{"formula": "MgCdGe2As4", "sg": "I-4, No. 82", "xc": "r2SCAN", "calculated energy band gap [eV]": 0.70}